Calculated properties

(110) CrNaRb2F6 surface [Fm-3m], film 11.9 angstroms in thickness
functional: r2SCAN
IP: 5.3 eV

PbVO3Cl [Pnma], (001) surface, 10.7 Å film
functional: LDA
IP: 7.6 eV

(100) Si2CSn surface [Fmm2], film 12.8 angstroms in thickness
functional: r2SCAN
IP: 4.9 eV

ZnMoO4 [C2/c], sheet, 1 layer
functional: r2SCAN
IP: 8.0 eV

Hf2TiSe6, sheet
functional: HSE12s
IP: 6.0 eV

(010) Zn2HgSSe2 surface [Imm2], film 8.1 angstroms in thickness
functional: r2SCAN
IP: 5.6 eV

AgZnGaTe3 [Cm], (010) surface, 10.8 Å film
functional: AM05
IP: 5.0 eV

(100) gamma-tellurium dioxide surface [P212121], film 8.6 angstroms in thickness
functional: PBEsol
IP: 6.5 eV

CdCsAs, (100) surface slab, thickness ≈ 9 Å, indices referred to the ordered cell, P substituted for the outermost As
functional: PBEsol
IP: 2.8 eV

Ti2ZrSe6 [C2/m], isolated sheet, 1 monolayer
functional: HISS+SOC
remark: doubtful: this k-mesh is coarse for a metal
IP: 5.8 eV

α-CuAlBr4 [P-42c], (101) surface, 5.0 Å film
functional: r2SCAN
IP: 6.1 eV

PtVSSe3 [Cm], isolated sheet, 1 monolayer
functional: HSE06+D3(BJ)
remark: doubtful: this k-mesh is coarse for a metal
IP: 6.0 eV

Ga5InTe3Se3, neutral point defect v_Se (site 1 of 3) in a sheet, 36-atom host supercell
functional: HISS
remark: doubtful
IP: 5.7 eV

GaSe, sheet
functional: PBEsol
IP: 5.5 eV

(100) Zn2HgS3 surface [Imm2], film 5.8 angstroms in thickness
functional: LDA
IP: 6.1 eV

InGeS3 [P-31m], sheet, 2 layers
functional: r2SCAN+D3(BJ)
IP: 6.5 eV

CoCaLiH6, (110) surface slab, film thickness ~9 Å
functional: r2SCAN
IP: 5.1 eV

(100) SnGe2 surface [C2/m], H-terminated 12.6 Å slab
functional: PBEsol+D3(BJ)
IP: 4.1 eV

Rb2CaZn2Se4 [C2/m], (010) surface, 4.1 Å film
functional: LDA
IP: 4.6 eV

Y2PbTe4 [C2/m], (001) surface, 20.4 Å film
functional: HSE12+SOC
IP: 5.9 eV

Sb6Se4Te5 [C2/m], isolated sheet, 2L
functional: PBEsol+D3(BJ)
IP: 4.9 eV

CdGa2SnO6 [C2/c], (001) surface, 11.1 Å film
functional: LDA
IP: 6.5 eV

(10-10) CdCaCs2I6 surface [P-3m1], film 7.1 angstroms in thickness
functional: PBEsol
IP: 5.5 eV

InAl2PSb2 [P3m1], (11-20) surface, 6.4 Å film
functional: PBEsol
IP: 5.0 eV

(11-20) calcium oxide surface [P63/mmc], film 9.9 angstroms in thickness
functional: PBEsol
IP: 3.9 eV

(100) Ga2InAs2Sb surface [Imm2], film 6.3 angstroms in thickness
functional: r2SCAN
IP: 5.0 eV

(010) ordered Bi2S2.5Se0.5 surface [C2/m], film 6.1 angstroms in thickness
functional: r2SCAN
IP: 5.5 eV

(11-20) CaLi4Sb2 surface [R-3m], film 9.3 angstroms in thickness
functional: r2SCAN
IP: 4.1 eV

germanium monoxide, isolated sheet
functional: HISS
IP: 6.6 eV

orthorhombic ZnGeN2 [Pna21], (010) surface, 12.8 Å film
functional: HSE06
IP: 6.8 eV

(10-10) NiPdF6 surface [R-3], film 5.7 angstroms in thickness
functional: HSE12
IP: 8.6 eV

(100) Zn2Cd3SeTe4 surface [I-4m2], film 4.4 angstroms in thickness
functional: r2SCAN
IP: 5.5 eV